a-Sn11.8Zn11.4Si9.1Ga5.7O61.9 / r2SCAN+rVV10 (remark: a learned potential made the glass; this method failed its lab check; its conductivities tend to be low) / κAF at 100 K 0.403 W m⁻¹ K⁻¹ / κAF at 150 K 0.524 W m⁻¹ K⁻¹ / κAF at 200 K 0.601 W m⁻¹ K⁻¹ / κAF at 250 K 0.654 W m⁻¹ K⁻¹ / κAF at 400 K 0.738 W m⁻¹ K⁻¹ / κAF at 500 K 0.764 W m⁻¹ K⁻¹
a-GeAsSe (atomic ratio Ge:As:Se = 21:9:70) / r2SCAN+rVV10 (remark: a learned potential made the glass) / density 4.15 g/cm³
a-Si19.8Al16.2O64 / a learned potential / density 2.427 g/cm³ / atomic density (N) 72.440 atoms/nm³ / average cation coordination number 4.113
a-Al2HfO5, Be_Al center, site-averaged / hybrid DFT (HSE06) (remark: this method missed its lab check; a learned potential made the glass) / vertical trap level above the valence band edge for q = 0 → -1 2.88 eV / vertical defect level below Ec, charge state 0 to -1 2.85 eV
a-Nb23Si4.4Ti2.1O70.5 / r2SCAN+rVV10 (remark: a learned potential made the glass; the cells have voids) / mean Born effective charge (BEC) on niobium atoms 6.09 e / mean Born effective charge (BEC) on oxygen atoms -2.40 e / mean Born effective charge (BEC) on silicon atoms 4.23 e / mean Born effective charge (BEC) on titanium atoms 5.05 e
NiTiNbZr metallic glass (atomic ratio Ni:Ti:Nb:Zr = 59:25:9:7) / DFT (r2SCAN) (remark: a learned potential made the glass) / density 7.57 g/cm³
a-In16.8Sn13.8Ga6.7O62.8 / DFT (r2SCAN) (remark: a learned potential made the glass) / DC dielectric constant 14.456
a-Si25K8.1P3.7O63.2 / r2SCAN+rVV10 (remark: a learned potential made the glass) / density 2.244 g/cm³ / Young's modulus 42.836 GPa / average cation coordination number 4.525 / average bond distance 2.003 Å / formation energy -2.814 eV/atom
a-SiC0.493 (2.376 g/cc) / r2SCAN+rVV10 (remark: a learned potential made the glass) / Cahill-Pohl minimum thermal conductivity at room temperature 1.3 W m⁻¹ K⁻¹ / κ_min (Cahill-Pohl, high-T limit) 1.7 W m⁻¹ K⁻¹ / speed of sound (longitudinal) 8.34 km/s / shear wave velocity 5.26 km/s
a-SiCOH (atomic ratio Si:C:O:H = 11:56:5:28, 1.690 g/cc) / r2SCAN+rVV10 (remark: a learned potential made the glass; this method failed its lab check; its conductivities tend to be low) / κAF at 100 K 0.276 W m⁻¹ K⁻¹ / κAF at 150 K 0.397 W m⁻¹ K⁻¹ / κAF at 200 K 0.490 W m⁻¹ K⁻¹ / κAF at 250 K 0.563 W m⁻¹ K⁻¹ / κAF at 400 K 0.699 W m⁻¹ K⁻¹ / κAF at 500 K 0.751 W m⁻¹ K⁻¹
a-SiC:H (25 at.% Si, 52 at.% C and 23 at.% H, 2.574 g/cc) / r2SCAN+rVV10 (remark: a learned potential made the glass; this method failed its lab check; its conductivities tend to be low) / κAF at 100 K 0.430 W m⁻¹ K⁻¹ / κAF at 150 K 0.679 W m⁻¹ K⁻¹ / κAF at 200 K 0.861 W m⁻¹ K⁻¹ / κAF at 250 K 0.991 W m⁻¹ K⁻¹ / κAF at 400 K 1.20 W m⁻¹ K⁻¹ / κAF at 500 K 1.27 W m⁻¹ K⁻¹
a-In21.8Sn12.4Ga3.4O62.5 / r2SCAN+rVV10 (remark: a learned potential made the glass; this method failed its lab check; its conductivities tend to be low) / κ at room temperature in the Allen-Feldman model 0.788 W m⁻¹ K⁻¹ / thermal diffusivity at room temperature 0.318 mm²/s
amorphous La50Zr50 oxynitride with 25% N / r2SCAN+rVV10 (remark: a learned potential made the glass) / mean Born effective charge (BEC) on lanthanum atoms 4.19 e / mean Born effective charge (BEC) on nitrogen atoms -3.26 e / mean Born effective charge (BEC) on oxygen atoms -2.70 e / mean Born effective charge (BEC) on zirconium atoms 4.66 e
a-In32.5Zn5.8Ga2.9O58.8 / r2SCAN+rVV10 (remark: a learned potential made the glass) / density 6.660 g/cm³ / Young's modulus 106.104 GPa / average cation coordination number 5.382 / average bond distance 2.130 Å / formation energy -1.767 eV/atom
a-Al2O3, B_Al center, EF pinned at the VBM, reservoirs: α-rhombohedral boron and fcc aluminum, site-averaged / DFT (r2SCAN) (remark: the same calculation in HSE06 failed its lab check; a learned potential made the glass) / ΔEf (charge state +1) 2.30 eV / ΔEf (charge state 0) 2.26 eV / ΔEf (charge state -1) 7.25 eV
a-B23.2Si15.5O52.1N9.2 / r2SCAN+rVV10 (remark: a learned potential made the glass) / specific heat capacity in the harmonic approximation at 500 K 1.10 J/g·K / specific heat capacity in the harmonic approximation at 600 K 1.20 J/g·K